Calculations on solute Rh atoms in W [Pm-3n, cubic] with PBEsol on r2SCAN geometries (remark: the same calculation in r2SCAN missed its lab check) yield a Q_int (equilibrium, from the most stable site) of 7.17 eV.

Calculations on solute Ir atoms in ZrB2 [P6/mmm, hexagonal] (rich limits from the elemental reference phases or the onset of spontaneous vacancy formation, neglecting secondary compound phases) with PBEsol on r2SCAN geometries (remark: not checked against measurements; may not be converged with the cell's size; this route is in doubt) yield an activation energy for interstitial diffusion at equilibrium under Zr-rich conditions, referenced to the most stable site of 8.56 eV and an activation energy for interstitial diffusion at equilibrium under B-rich conditions, referenced to the most stable site of 9.41 eV.

Calculations on solute Sb atoms in W2C [P-31m, trigonal] (rich limits from the elemental reference phases or the onset of spontaneous vacancy formation, neglecting secondary compound phases) with r2SCAN meta-GGA (remark: not checked against measurements; a lower, disordered structure isn't counted; this route is in doubt) yield an activation energy for interstitial diffusion at equilibrium under W-rich conditions, referenced to the most stable site of 4.83 eV and an activation energy for interstitial diffusion at equilibrium under C-rich conditions, referenced to the most stable site of 4.87 eV.

Calculations on solute Nb atoms in NiSi2 [Fm-3m, cubic] (rich limits from the elemental reference phases or the onset of spontaneous vacancy formation, neglecting secondary compound phases) with r2SCAN meta-GGA (remark: not checked against measurements; this route is in doubt) yield an activation energy for interstitial diffusion at equilibrium under Ni-rich conditions, referenced to the most stable site of 5.43 eV and an activation energy for interstitial diffusion at equilibrium under Si-rich conditions, referenced to the most stable site of 5.43 eV.

Calculations on solute Ga atoms in RhSi [Pnma, orthorhombic] (rich limits from the elemental reference phases or the onset of spontaneous vacancy formation, neglecting secondary compound phases) with PBEsol on r2SCAN geometries (remark: not checked against measurements) yield an activation energy for interstitial diffusion at equilibrium under Rh-rich conditions, referenced to the most stable site of 4.10 eV and an activation energy for interstitial diffusion at equilibrium under Si-rich conditions, referenced to the most stable site of 2.45 eV.

Calculations on dissolved Sn in TiSi2 [Cmcm] (rich limits set by the pure elements or spontaneous vacancies, ignoring other compounds) with PBEsol on r2SCAN geometries (remark: not checked against measurements) yield an activation energy for interstitial diffusion at equilibrium under Ti-rich conditions, referenced to the most stable site of 7.67 eV and an activation energy for interstitial diffusion at equilibrium under Si-rich conditions, referenced to the most stable site of 6.66 eV.

With r2SCAN meta-GGA, we obtain for solute Ru atoms in Ni3Si [Pm-3m, cubic] (rich limits from the elemental reference phases or the onset of spontaneous vacancy formation, neglecting secondary compound phases) (remark: not checked against measurements; this route is in doubt) an activation energy for interstitial diffusion at equilibrium under Ni-rich conditions, referenced to the most stable site of 4.81 eV and an activation energy for interstitial diffusion at equilibrium under Si-rich conditions, referenced to the most stable site of 5.39 eV.

With PBEsol on r2SCAN geometries, we obtain for dissolved Fe in ZrC [Fm-3m] (rich limits set by the pure elements or spontaneous vacancies, ignoring other compounds) (remark: not checked against measurements) an activation energy for interstitial diffusion at equilibrium under Zr-rich conditions, referenced to the most stable site of 2.09 eV and an activation energy for interstitial diffusion at equilibrium under C-rich conditions, referenced to the most stable site of 3.06 eV.

With PBEsol on r2SCAN geometries, we obtain for solute Os atoms in Ti5Si3 [P6_3/mcm, hexagonal] (rich limits from the elemental reference phases or the onset of spontaneous vacancy formation, neglecting secondary compound phases) (remark: not checked against measurements; a lower, disordered structure isn't counted; this route is in doubt) an activation energy for interstitial diffusion at equilibrium under Ti-rich conditions, referenced to the most stable site of 2.12 eV and an activation energy for interstitial diffusion at equilibrium under Si-rich conditions, referenced to the most stable site of 3.04 eV.

Calculations on solute Ir atoms in VN [P-6m2, hexagonal] (rich limits from the elemental reference phases or the onset of spontaneous vacancy formation, neglecting secondary compound phases) with RPBE on r2SCAN geometries (remark: not checked against measurements; this route is in doubt) yield an activation energy for interstitial diffusion at equilibrium under V-rich conditions, referenced to the most stable site of 8.61 eV and an activation energy for interstitial diffusion at equilibrium under N-rich conditions, referenced to the most stable site of 10.55 eV.

With RPBE on r2SCAN geometries, we obtain for solute Os atoms in HfC [Fm-3m, cubic] (rich limits from the elemental reference phases or the onset of spontaneous vacancy formation, neglecting secondary compound phases) (remark: not checked against measurements) an activation energy for interstitial diffusion at equilibrium under Hf-rich conditions, referenced to the most stable site of 6.70 eV and an activation energy for interstitial diffusion at equilibrium under C-rich conditions, referenced to the most stable site of 7.82 eV.

With PBEsol on r2SCAN geometries, we obtain for solute Ni atoms in Ta4N5 [I4/m, tetragonal] (rich limits from the elemental reference phases or the onset of spontaneous vacancy formation, neglecting secondary compound phases) (remark: not checked against measurements) an activation energy for interstitial diffusion at equilibrium under Ta-rich conditions, referenced to the most stable site of 6.43 eV and an activation energy for interstitial diffusion at equilibrium under N-rich conditions, referenced to the most stable site of 6.50 eV.

Calculations on solute Fe atoms in ZrSi2 [Cmcm, orthorhombic] (rich limits from the elemental reference phases or the onset of spontaneous vacancy formation, neglecting secondary compound phases) with optB86b-vdW on r2SCAN geometries (remark: not checked against measurements) yield an activation energy for interstitial diffusion at equilibrium under Zr-rich conditions, referenced to the most stable site of 3.92 eV and an activation energy for interstitial diffusion at equilibrium under Si-rich conditions, referenced to the most stable site of 3.92 eV.

With optB86b-vdW on r2SCAN geometries, we obtain for solute Cd atoms in NiSi [Pnma, orthorhombic] (rich limits from the elemental reference phases or the onset of spontaneous vacancy formation, neglecting secondary compound phases) (remark: not checked against measurements) an activation energy for interstitial diffusion at equilibrium under Ni-rich conditions, referenced to the most stable site of 5.02 eV and an activation energy for interstitial diffusion at equilibrium under Si-rich conditions, referenced to the most stable site of 4.04 eV.

With PBEsol on r2SCAN geometries, we obtain for solute Ta atoms in IrSi [Pnma, orthorhombic] (rich limits from the elemental reference phases or the onset of spontaneous vacancy formation, neglecting secondary compound phases) (remark: not checked against measurements) an activation energy for interstitial diffusion at equilibrium under Ir-rich conditions, referenced to the most stable site of 3.90 eV and an activation energy for interstitial diffusion at equilibrium under Si-rich conditions, referenced to the most stable site of 4.58 eV.

With r2SCAN meta-GGA, we obtain for solute Sb atoms in IrO2 [P4_2/mnm, tetragonal] (rich limits from the elemental reference phases or the onset of spontaneous vacancy formation, neglecting secondary compound phases) (remark: not checked against measurements; this route is in doubt) an activation energy for interstitial diffusion at equilibrium under Ir-rich conditions, referenced to the most stable site of 7.45 eV and an activation energy for interstitial diffusion at equilibrium under O-rich conditions, referenced to the most stable site of 10.31 eV.

With RPBE on r2SCAN geometries, we obtain for solute Au atoms in Mo3Si [Pm-3n, cubic] (rich limits from the elemental reference phases or the onset of spontaneous vacancy formation, neglecting secondary compound phases) (remark: not checked against measurements) an activation energy for interstitial diffusion at equilibrium under Mo-rich conditions, referenced to the most stable site of 7.62 eV and an activation energy for interstitial diffusion at equilibrium under Si-rich conditions, referenced to the most stable site of 6.40 eV.

Calculations on solute Pd atoms in Nb4N3 [I4/mmm, tetragonal] (rich limits from the elemental reference phases or the onset of spontaneous vacancy formation, neglecting secondary compound phases) with RPBE on r2SCAN geometries (remark: not checked against measurements) yield an activation energy for interstitial diffusion at equilibrium under Nb-rich conditions, referenced to the most stable site of 4.61 eV and an activation energy for interstitial diffusion at equilibrium under N-rich conditions, referenced to the most stable site of 5.98 eV.